First-principles data

monoclinic MoCd2KF8 (space group P2/m, #10)
functional: r²SCAN+U
mean Mo spin moment together with the spin it induces in its surroundings: 3 Bohr magnetons